First-principles data

1. reactant complex of the gas-phase oxidative addition Ir(C2H4)(acac) + CH3CH2I → Ir(C2H4)(C2H5)(acac)I, singlet; acac: acetylacetonate: ωB97M-V//ωB97X-D3(BJ) (remark: not checked against measurements) 298 K enthalpy referenced to the isolated reactants -133.5 kJ/mol
2. a-GaZnO (Ga:Zn = 2:1), O atom (bonded to 2 Ga and 1 Zn; to 2 Ga and 2 Zn without the defect; 2.83 Å from the defect) at an O vacancy (charge 0; the missing O was bonded to 2 Ga and 2 Zn; nearest metals Zn at 2.1 Å, Ga at 2.2 Å, Ga at 2.2 Å, Zn at 2.3 Å and Ga at 3.5 Å): r2SCAN (remark: not checked against measurements; a learned potential made the glass; with the core hole its sign may differ) initial-state ΔBE(O 1s) vs. the O mean in the defect-free film 0.17 eV, initial-state O 1s core-level binding energy shift relative to the same atom in the defect-free structure 0.21 eV
3. La atom inserted into amorphous W<sub>64</sub>B<sub>20</sub>N<sub>16</sub>, starting positions at the largest voids, after relaxation, mean over sites: RPBE on r2SCAN geometries (remark: the same calculation in r2SCAN missed its lab check; a learned potential made the glass; some hops don't start from their lowest state; single hops understate the barrier to diffusion) lowest hopping barrier (single jump) 1.97 eV, solution energy at the transition state of the lowest-barrier hop (bulk La reference) 3.17 eV
4. silicon dangling bond back-bonded to three silicon atoms near the interface of Al<sub>2</sub>O<sub>3</sub> with Si(001), 0.9 Å into the Si from interface 1, the upper (001) face of Si against Al2O3, total charge 0, reaction: Si-H + NH3 → Si-NH2 + H2: r2SCAN+rVV10 (remark: one path at one site in one model; an end point may not be fully relaxed; more than one step, with one saddle converged; not checked against measurements) energy at the top of the reaction barrier, taking the isolated uncharged passivated site plus NH<sub>3</sub> in vacuum as zero 1.37 eV
5. an extra O atom in amorphous MoN, mean over cells, no tunneling: r2SCAN + harmonic transition-state theory (remark: not checked against measurements; a most stable site has a host atom moved to another place, and a lower one may have been missed; an unconverged hop may be higher; mostly host atoms move at a saddle, so the prefactor is poor; leaves out a cell with no converged saddle; for H in metallic glasses such barriers are mostly above the measured ones; a learned potential made the glass; may be off by several orders of magnitude) decimal logarithm of diffusivity D in m²·s⁻¹ at T = 25 °C -50.5, decimal logarithm of diffusivity D in m²·s⁻¹ at T = 100 °C -41.7, decimal logarithm of diffusivity D in m²·s⁻¹ at T = 400 °C -26.0
6. GaAlAs2 (P-4m2) with C on 6.25% of the As sites (1.4×10²¹ cm⁻³), ordered alloy, periodic array of neutral dopants, at the undoped r2SCAN lattice, no spin-orbit coupling: HSE06 on r2SCAN geometries (remark: not checked against measurements) number of free holes contributed by each dopant atom 1, calculated forbidden energy gap of the dopant-free host 1.824 eV
7. C-type Y<sub>2</sub>O<sub>3</sub>, zirconium-vacancy pair (Zr<sub>Y</sub>–Va<sub>O</sub>), energetically preferred configuration in each charge state: HSE06 (remark: not checked against measurements) Ω<sub>rel</sub> for q = +1 with E<sub>F</sub> at the valence-band maximum -5.6 Å3, Ω<sub>rel</sub> for q = +1 with E<sub>F</sub> at the conduction-band minimum -1.0 Å3, min. slope of formation energy vs. (001) biaxial tensile strain across orientational variants of the defect, q = +1, E<sub>F</sub> = VBM 51 meV/%, largest (most positive) strain derivative of the formation energy among defect orientations, (001) biaxial tension, charge state +1, Fermi level at the valence band maximum 58 meV/%, dE_f/dε for uniaxial stress ∥ [110] (ε > 0 in tension, q = +1, E<sub>F</sub> = E<sub>VBM</sub>, min. over orientations) 1 meV/%, formation energy change per unit tensile strain under [110] uniaxial stress, highest value over orientations, q = +1, E<sub>F</sub> at the valence band maximum 40 meV/%
8. initially bare SrO-terminated tetragonal SrTiO<sub>3</sub>(001) surface with 2 Cl in place of each of 2.5 O per nm², 1.21 nm^2 surface supercell: r2SCAN+rVV10 (remark: a rebuilt layer, which a real surface needn't reach; from a provisional projection) baseline mean ICOHP per surviving Ti–O back bond, prior to modification, surface Ti that goes on to bond 1 added Cl -4.44 eV, ⟨ICOHP⟩ of intact Ti–O backbonds, after modification, surface Ti with 1 added Cl -5.10 eV
9. a-InGaO (In:Ga = 1:5), O atom (bonded to 3 Ga; 2.85 Å from the defect) at interstitial H (charge +1; as a hydroxyl; nearest metals Ga at 2.3 Å, Ga at 2.5 Å, Ga at 2.6 Å, Ga at 3.0 Å and Ga at 3.2 Å): r2SCAN (remark: not checked against measurements; a learned potential made the glass; without the cell's charged background, about 0.2 eV higher per unit of positive charge; with the core hole its sign may differ) initial-state ΔBE(O 1s) vs. the O mean in the defect-free film -0.44 eV, initial-state O 1s core-level binding energy shift relative to the same atom in the defect-free structure 0.18 eV
10. gas-phase dissociative ionization e⁻ + GeH(NMe2)2 → GeH(NMe2) + NMe2⁺ (rearranged) + 2 e⁻: PBE0-D3(BJ)//ωB97X-D3(BJ) (remark: not checked against measurements) thermodynamic energy threshold E<sub>thr</sub> at 0 K 7.17 eV
11. hexagonal La2O3 [P-3m1], Ti on La's site, net spin 1 μB at charge +2 and 0 μB at charge +1: HSE06 configuration coordinate displacement ΔQ for the +2/+1 transition 3.56 amu^½ Å, ΔR<sub>max</sub> between charge states +2 and +1 0.22 Å
12. Cr-substituted wurtzite GaN (4.17% cation-site substitution), zero stress, one Ga<sub>46</sub>Cr<sub>2</sub>N<sub>48</sub> SQS supercell, coherent switching path through the planar layered-hexagonal structure: PBEsol (remark: not checked against measurements) barrier height for polarization switching 428.5 meV per formula unit, energy of the switched state relative to the initial state, with the dopant sites unchanged 0.0 meV per formula unit
13. SiO<sub>2</sub> on Si<sub>0.75</sub>Ge<sub>0.25</sub>(110) pseudomorphic to Si, O atom (bonded to 2 Si at 1.60 to 1.67 Å with an angle of 140°; 3.3 Å from the defect's centre; 0.4 Å into the amorphous SiO2 from the interface) at a Si dangling bond (backed by three Si, a centre of the Pb family) (charge -1; 0.6 Å into the Si0.75Ge0.25 from the interface) in a stack: HSE06 ΔSCF (remark: atoms' shifts narrowly missed their lab check; one small model of the interface) O 1s core-electron binding energy shift (ΔCEBE), zeroed at the interior average of the amorphous SiO<sub>2</sub> film without the defect -1.55 eV
14. aqueous-phase Si–O bond breaking in the Si(OH)<sub>3</sub>-OB(OH)<sub>2</sub> borosilicate-glass cluster model by two molecules of HF, 3 additional explicit water molecules, 1 M preassociated etchant, associative pathway: r2SCAN-D4/SMD//B3LYP-D4 (remark: this method missed its lab check; the change with temperature is unreliable) common logarithm of the transition-state theory (TST) rate per bond per second with 1 molar pre-associated etchant at 80 °C 4.2
15. amorphous indium gallium zinc oxide with an atomic ratio of In:Ga:Zn = 2:1:2, O atom (neighbours In at 2.07 Å (which has 5 O), In at 2.08 Å (5 O), In at 2.09 Å (5 O)), quenched, defect-free, sample ID 5, 1 eV broadening applied, energy calibrant: measured ZnO peak: r2SCAN with half a core hole (remark: such values missed their lab check; a learned potential made the glass) O K-edge onset energy (σ = 0.25 Mb) 531.13 eV, absorption-weighted mean photon energy ⟨E⟩ at the O K edge from 528 to 548 eV 538.80 eV, photon energy of the 1st of 3 absorption maxima at the oxygen K edge 533.0 eV, O K-edge absorption peak energy (2nd of 3 peaks) 539.3 eV, O K-edge absorption peak energy (3rd of 3 peaks) 546.0 eV
16. unsupported 6-cation-layer slab model of the (100) surface of cubic fluorite CeO<sub>2</sub> (Fm-3m), uncapped, lattice free to relax in plane, pre-relaxation areas: r2SCAN+rVV10 (remark: not checked against measurements) surface energy γ (mean of both faces) 1.8 J m⁻², relative energy vs. bulk cubic Fm-3m phase 542.3 meV per cation, magnitude of the vacuum-level offset between the two faces 0.00 eV
17. Si [Fd-3m], interstitial Zr at the perfect 60° dislocation, Burgers vector 1/2⟨110⟩, line along ⟨110⟩, glide plane (111), core structure: glide set, with a 5/7 ring and its core atoms paired along the line, one defect per 15.4 Å of line: r2SCAN Zr nearest-neighbour distance at the dislocation core (q = +1) 2.62 Å, Löwdin atomic charge of Zr at the dislocation core (defect charge state +1) 0.54 e, m<sub>Hirshfeld</sub>(Zr) at the dislocation core, q = +1 0.28 μ_B, distance of the lowest-energy site from the dislocation core centre, charge state +1 2.2 Å, excess Voronoi cell volume in the defect-free core at its preferred segregation site (charge state +1) 6.7 %
18. parallel-aligned WS<sub>2</sub> bilayer undergoing in-plane interlayer translation from AbA BcB to AbA CaC registry, ε<sub>biaxial</sub> = -4%, registry given bottom first, anions in caps: rev-vdW-DF2 (remark: not checked against measurements) maximum shear stress along the interlayer sliding path 464 MPa
19. zircon-type HfSiO<sub>4</sub>, hafnium-site tin (Sn<sub>Hf</sub>), charge -1, spin 1/2, about D2d symmetry, nucleus: O with 1 Si at 1.61 Å, 1 Hf at 2.08 Å and 1 Sn at 2.39 Å, 2.39 Å from the atom with the most spin, mean of 4 alike: HSE06 (remark: this charge is never the stable one) p-projected spin magnetization within the atom's PAW sphere 0.029 electrons
20. ZnInGaO<sub>4</sub> [R3m], gallium-site silver (Ag<sub>Ga</sub>), ordered cell, neutral defect: HSE06 (remark: its small supercell probably lowers the symmetry) distance between Ag and its nearest O neighbour 1.96 Å, Ag–O stretching force constant for the nearest O atom 13.2 eV/Å², 2nd shortest Ag-O interatomic distance around Ag 1.97 Å, Ag–O stretching force constant for the 2nd nearest O atom 12.3 eV/Å², interatomic distance r(Ag–O) to the 3rd through 4th closest O atoms 2.10 Å, spring constant for stretching between silver and the 3rd to 4th closest oxygen atoms 4.8 eV/Å²
21. pristine am-Al<sub>2</sub>O<sub>3</sub> surface, Cl atom (bonded to Al) of intact adsorbed AlCl3, θ = 0.90 nm⁻²: PBEsol ΔSCF on r2SCAN+rVV10 geometries (remark: its lab check passed, but had no case like this; one small patch, and a learned potential made the glass; partly dissociated, with a bond stretched by over 18%; a bond of the surface opens) Cl 2p3/2 core-level binding energy (CLBE, from the surface's pre-adsorption vacuum level, aligned to one measured peak) 204.91 eV
22. IrSi [Pnma], free-standing [001] nanowire (d = 0.86 nm), 26-atom Ir<sub>13</sub>Si<sub>13</sub> repeat unit: RPBE on rescaled r2SCAN geometries (remark: not checked against measurements) excess energy with respect to bulk at 0 K 0.791 eV/atom, excess energy normalized by the nominal surface area at 0 K 1.90 J m⁻²
23. polar orthorhombic (Pca21) ZrO2 with Ga on 3.12% of the cation sites and V on 3.12% of the cation sites, stress-free, one quasi-random Zr30GaVO64 cell, uniform polarization reversal through the tetragonal structure: LDA (remark: not checked against measurements) barrier height for polarization switching 21.2 meV per formula unit, energy of the switched state relative to the initial state, with the dopant sites unchanged 3.2 meV per formula unit, half the switched polarization along c 50.6 μC/cm2
24. gas-phase dissociative electron attachment e⁻ + Ti(SiH3)(NMe2)3 → Ti(NMe2)3 + SiH3⁻: B2GP-PLYP-D3(BJ)//ωB97X-D3(BJ) (remark: not checked against measurements) thermodynamic energy threshold E<sub>thr</sub> at 0 K 1.47 eV